First-principles data

Q: What does BLYP give for Sn$_3$Ni$_3$Cu$_4$Ag$_2$ (P3m1) (remark: doubtful: it includes the strain energy of another functional's geometry)?
A: The formation enthalpy is 0.2 eV atom⁻¹.

Task: estimate the DFT-r2SCAN result for Cd$_3$Mg$_2$Se$_3$Te$_2$ (R3m).
Answer: direction-averaged hole mass m$_h$ (harmonic mean) 0.350 m_e

Task: estimate the DD-r2SCANH result for C$_{46}$H$_{26}$Br$_6$N$_8$O$_{12}$ (P$\bar{1}$) (at 3 GPa).
Answer: computed E$_g$^dir 3.008 eV

Q: What does DFT-PBEsol give for Zn$_3$SeTe$_2$ (Cc)?
A: The cell volume per atom is 26 Å3/atom.